Calculated properties

Crystal  Symmetry  Case  Functional  Remark  Result
ferroelectric lithium tantalate  -  Bi-for-Li substitution (Bi_Li), in the growth that favours it most, with chemical potentials relative to the elements of 0 eV for Bi and -2.63 eV for Li  r²SCAN with HSE06 band edges  not checked against measurements  formation energy at the VBM for charge state +3 -6.63 eV; formation energy at the VBM for charge state +2 -5.05 eV; formation energy for E_F in the middle of the band gap 0.39 eV
step in which adsorbed CCHCHCHCC and adsorbed O react to give adsorbed CCCHCHCC and adsorbed OH on Ir(100)  -  -  rev-vdW-DF2  not checked against measurements  reaction energy for separately adsorbed reactants and products -0.36 eV
AP-InS/SnSe₂ with GaSe-type InS above SnSe₂, AbC AccA stacking  -  sites lettered from the bottom, anions in capitals, strained to a common lattice  LDA  not checked against measurements  van der Waals gap (distance between facing atomic planes) 2.875 Å; electrostatic potential difference (vacuum above minus vacuum below) 25.8 mV; interlayer shear mode (SM) frequency for rigid layers 15.4 cm^-1; wavenumber of the rigid-layer breathing mode 28.6 cm^-1
amorphous gallium zinc oxide with an atomic Ga:Zn ratio of 1:5  -  O atom (bonded to 4 Zn; 3.12 Å from the defect) at interstitial H (charge -1; as a hydroxyl; nearest metals Zn at 2.5 Å, Zn at 2.6 Å, Zn at 2.7 Å, Zn at 2.8 Å and Zn at 2.9 Å)  r²SCAN  not checked against measurements; a learned potential made the glass; metals trap two of the electrons, and in HSE06 such forms are almost never as stable as charge +1; includes a lasting rearrangement of the glass; without the cell's charged background, about 0.2 eV higher per unit of positive charge; with the core hole its sign may differ  O 1s binding energy shift in the initial-state approximation, relative to the O mean in the pristine film -0.31 eV; initial-state contribution to the O 1s binding energy shift, referenced to the same atom with no defect present -0.02 eV
Si vacancy (V_Si) near the SiO₂/4H-SiC(1-100) interface  -  0.2 Å into the 4H-SiC from interface 2, at a site bonded to 3 C + 1 O  TASK  one site in one model; one charge is only metastable; the same calculation in HSE06 missed its lab check  position of the -3/-4 charge transition level relative to the valence-band maximum of 4H-SiC 3.37 eV
fluorinated anatase-phase TiO₂(101) with 5.2 and 5.2 nm⁻² of terminal and bridging F respectively, after replacing 5.2 nm⁻² O by 2 F each  -  removal of one surface atom as TiF4(g), 1.16 nm² cell  rev-vdW-DF2//r²SCAN+rVV10  not checked against measurements; a rebuilt layer, which a real surface needn't reach; an upper bound  energy of removal at the most favourable site found, using surface ligands where any are needed 3.30 eV
ordered Ga₀.₈₇₅Al₀.₁₂₅As  F-43m, no. 216  Sb-for-Al substitution (Sb_Al), an ordered alloy  r²SCAN with HSE06 band edges  a further charge may be stable  most positive stable charge state 2 e; lowest stable defect charge state 0.00 e
amorphous gallium zinc oxide with an atomic Ga:Zn ratio of 1:1  -  O atom (bonded to 2 Ga and 2 Zn; to 2 Ga and 1 Zn without the defect; 1.59 Å from the defect) at an O vacancy (charge +2; the missing O was bonded to 3 Ga; nearest metals Ga at 1.8 Å, Ga at 1.8 Å, Ga at 2.3 Å, Zn at 3.3 Å and Zn at 3.4 Å)  r²SCAN  such values missed their lab check; a learned potential made the glass; includes a lasting rearrangement of the glass  C_Q (e²qQ/h) of ¹⁷O -3.14 MHz; asymmetry parameter η of the electric field gradient tensor 0.73